Computed values

* tetragonal La10OSe14 [I41/acd], based on the r²SCAN-rVV10 crystal structure: r2SCANh calculated electronic band gap 2.42 eV
* monoclinic Al2Mo3O12 [P21/c]: PBE+U calculated electronic band gap 3.75 eV
* monoclinic KEuGeS4 [P21]: BEEF-vdW calculated electronic band gap 0.00 eV [measured: band gap = 1.71 eV (monoclinic)]
* ZrGeO4 [I41/a]: BEEF-vdW calculated electronic band gap 3.82 eV